| crystal | symmetry | method | cell volume per atom [A^3/atom] |
|---|---|---|---|
| LiSrP | P63/mmc | LDA | 20.7 |
| Ni2CuAl | Pmmm | TM | 11.2 |
| Li3H2F | P-3m1 | PET-MAD-S 1.6 (machine-learned potential) | 8.0 |
| Ni2CuAl3 | P2/m | PET-OMat-S (machine-learned potential) | 12.4 |